Simulation summary

* rhombohedral NiPS<sub>3</sub> [#148]: HSE calculated monolayer energy gap 3.05 eV
* tetragonal CuHg<sub>2</sub>GaS<sub>4</sub>(110) surface [#82], terminated by a half-occupied layer of CuHg over S, from the bulk band edges: r²SCAN CBM depth below vacuum 5.81 eV
* Ba3CaRhO6 [R-3c], neutral O vacancy, O-rich: r²SCAN formation energy E<sub>f</sub> 3.52 eV
* TlGaI4 [P21/c], (100) surface, ending in 2 I over Tl, from the bulk band edges: HSE CBM depth below vacuum 3.35 eV